In3AsSb2 (Imm2) by PET-MAD-S 1.6+D3(BJ) (machine-learned potential) -> formation energy from the elements -0.25 eV per atom
K2LaLuS4 (C2/m) by MACE-MPA-0 (machine-learned potential) -> formation energy from the elements -1.89 eV per atom
CuIn<sub>2</sub>SbS<sub>2</sub> (I-4m2, No. 119) by DFT-PBE -> formation energy from the elements -0.27 eV per atom
Ge<sub>7</sub>C (P3m1, No. 156) by DFT-PBEsol -> formation energy from the elements 0.34 eV per atom
InBiS (P3m1, No. 156) by DFT-PBE (remark: doubtful: it includes the strain energy of another functional's geometry) -> formation energy from the elements -0.14 eV per atom
ordered In<sub>0.5</sub>Al<sub>0.5</sub>P (Ima2, No. 46) by DFT-PBEsol -> formation energy from the elements -0.37 eV per atom
SnAl<sub>2</sub>HfO<sub>6</sub> (P4/mmm, No. 123) by WC (remark: doubtful: it includes the strain energy of another functional's geometry) -> formation energy from the elements -2.51 eV per atom
ScBN2 (P-3m1) by PET-OMat-S (machine-learned potential) -> formation energy from the elements -0.28 eV per atom